First-principles data

GaNi₅Ir₂ (#69), (110) facet, film 4.2 angstroms in thickness; GGA-PBEsol; electron work function 5.23 eV